Ge7 Si4 Sn3 (space group No. 160), R3m-type order, 14% pairs of dissimilar atoms
functional: r2SCAN+rVV10
remark: doubtful: it includes the strain energy of another functional's geometry
energy relative to the R3m order with 29% unlike pairs: -0.783 meV/atom

Mg3 O7 Zn4 (space group No. 160), R3m-type order, 14% pairs of dissimilar atoms
functional: DFT (PBEsol)
energy relative to the R3m order with 29% unlike pairs: 3.376 meV/atom

In4Ga3Sb7 (space group R3m), R3m order with 43% unlike pairs
functional: DFT (PBEsol)
energy relative to the R3m order with 29% unlike pairs: 0.564 meV/atom

Ga4Al3P7 (space group R3m), R3m order with 43% unlike pairs
functional: DFT (PBE)
energy relative to the R3m order with 29% unlike pairs: 0.618 meV/atom